| compound | space group | system | theory | remark | result |
|---|---|---|---|---|---|
| free-standing (111) slab of polar orthorhombic (Pca21) ZrO2 with 3 cation layers | - | polar c axis, 1 O²⁻ moved from the negative face to the positive face per 1×2 surface supercell of 92 Å² | LDA on r²SCAN+rVV10 geometries | not checked against measurements | surface energy per unit area (mean of both faces) 1.5 J/m²; ΔE vs. bulk monoclinic (P21/c) 730.9 meV per cation; ΔE_bulk of the parent phase relative to the m-phase (P21/c) 40.1 meV per cation; per-pair energy of adding charges to the surfaces of the bare film (negative means energetically favourable) -0.112 eV; vacuum level offset ΔE_vac (positive polar face minus negative polar face) 0.11 eV |
| α-Al2O3 | R-3c | interstitial N, charge +1, spin 1, about C1 symmetry, nucleus: N with 1 O at 1.26 Å and 2 Al at 1.90 to 2.15 Å, part of the defect and with the most spin | HSE06 | a lower, rearranged state exists; the ground state is unsure | ¹⁴N A-tensor eigenvalue of smallest magnitude -15.9 MHz; principal component of A(¹⁴N) with the second-largest magnitude 27.3 MHz; principal ¹⁴N hyperfine coupling constant of largest magnitude 47.3 MHz; core-polarization contribution to the ¹⁴N isotropic hyperfine coupling constant -33.7 MHz |
| bare NiAl(110) | - | Sn atom (in ClSn; bonded to Cl, and to Ni of the surface) of reacted SnCl4 (split into Cl3Sn (on Al and Ni) and Cl (on Al and Ni)), coverage 1.08 per nm² | r²SCAN on r²SCAN+rVV10 geometries | other products may be lower | ground-state partial charge on Sn from Bader analysis 0.91 e; Bader atomic charge q(Sn) in the core-hole final state, hole charge counted 0.81 e; core-hole-induced increase in the adsorbate's Bader electron count (overestimates CT) 1.01 |
| In-Ga-Zn oxide (amorphous, 3:1:1 metal atomic ratio) | - | In atom (bonded to 5 O; 2.59 Å from the defect) at an O vacancy holding one H (charge +1; as H on metal; the missing O was bonded to 2 In and 1 Ga; nearest metals Ga at 1.6 Å, In at 2.2 Å, In at 2.6 Å, In at 3.2 Å and In at 3.6 Å) | HSE06 on r²SCAN geometries | such values missed their lab check, which had only other elements; a learned potential made the glass | C_Q(¹¹⁵In) 352 MHz |
| gas-phase reaction Ir(MeCp)(C2H4)2 + H2 → IrH(C2H4)2 + MeCpH | - | - | CCSD(T)//PBE0-D3(BJ) | not checked against measurements | reaction enthalpy at 298 K 199.5 kJ mol⁻¹ |
| isolated neutral Ru–Lu atom pair | - | lowest state found, referenced to the free atoms | scalar-relativistic Hartree-Fock | not checked against measurements | energy relative to the separated atoms at R = 0.35 Å 10422.5 eV; energy relative to the separated atoms at R = 0.4 Å 7122.3 eV; energy relative to the separated atoms at R = 0.45 Å 4975.7 eV; energy relative to the separated atoms at R = 0.5 Å 3483.9 eV; energy relative to the separated atoms at R = 0.6 Å 1825.7 eV; energy relative to the separated atoms at R = 0.7 Å 1032.0 eV |
| gas-phase reaction AsH2(OSiMe3) → AsH + SiMe3(OH) | - | - | r²SCAN-D4//PBE0-D3(BJ) | not checked against measurements; the products need a change of spin | one-step activation enthalpy at 298 K 205.4 kJ mol⁻¹ |
| gaseous SnMe3(SiCl3) | - | name: trimethyl(trichlorosilyl)tin | ωB97M-V//ωB97X-D3(BJ) | - | contribution of silicon 3p atomic orbitals to the molecular orbital holding the excess electron in the relaxed anion 24 %; contribution of chlorine 3p atomic orbitals to the molecular orbital holding the excess electron in the relaxed anion 17 %; contribution of silicon 3s atomic orbitals to the molecular orbital holding the excess electron in the relaxed anion 16 %; contribution of tin 5p atomic orbitals to the molecular orbital holding the excess electron in the relaxed anion 12 %; contribution of tin 5s atomic orbitals to the molecular orbital holding the excess electron in the relaxed anion 10 %; contribution of carbon 2p atomic orbitals to the molecular orbital holding the excess electron in the relaxed anion 8 % |
| α-quartz silica | - | Hg atom occupying a Si lattice site (Hg_Si), defect charge of -2 | r2SCAN | - | net Bader charge of one silicon atom located 3.4 Å from the centre of the defect 3.20 e; net Bader charge of one oxygen atom located 3.7 Å from the centre of the defect -1.62 e; mean Bader charge on 2 O atoms at 3.8 Å from the defect centre -1.62 e |
| β-silicon nitride | No. 176 | Cd atom occupying a Si lattice site (Cd_Si), spin magnetic moments of 1 and 2 μB in charge states +1 and 0, respectively | DD-r²SCAN | the spin is unsure; a lower electronic state was found; one vibration describes it poorly; from an extrapolated curve; such barriers missed their lab check, and real ones can be far lower | classical activation energy for hole capture at charge 0, from the CC diagram 0.43 eV |
| reaction Ir(acac)(CO)2(g) + 1/2 SiH4(g) → Ir(s) + 1/2 SiH3OC(CH3)(CHC(CH3)(O))(g) + 2 CHCOH(g) + 1/2 CO2(g) | - | acac: acetylacetonate | r²SCAN+rVV10//rev-vdW-DF2 | this method missed its lab check, putting depositions too far uphill | ZPE-uncorrected reaction energy (electronic energies only) 5.05 eV; Gibbs free energy of reaction at 200 °C and 1 bar partial pressure of each gas 3.69 eV; Gibbs free energy of reaction at 300 °C and 1 bar partial pressure of each gas 3.42 eV; Gibbs free energy of reaction at 400 °C and 1 bar partial pressure of each gas 3.16 eV |
| OH-terminated amorphous InGaZnO4 (6.9 OH nm⁻²) | - | N atom (in C8H25N4Zr; bonded to H, 2 C and Zr) of reacted Zr(NMe2)4 (turned into C8H25N4Zr (with H from the slab, on Ga and O)), surface coverage 0.86 nm⁻² | r²SCAN ΔSCF on r²SCAN+rVV10 geometries | not checked against measurements; one small patch, and a learned potential made the glass; the surface is metastable, as it has a lower form; other products may be lower | N 1s CLS (reference: N coordinated to 2 C and 1 Zr in a free Zr(NMe2)4 molecule) 2.00 eV; ΔEB(N 1s), initial-state part (vs. N bound to 2 C and Zr in gas-phase Zr(NMe2)4) 2.20 eV; final-state (screening) part of the N 1s shift (relative to N bonded to 2 C and Zr in gaseous Zr(NMe2)4) -0.20 eV |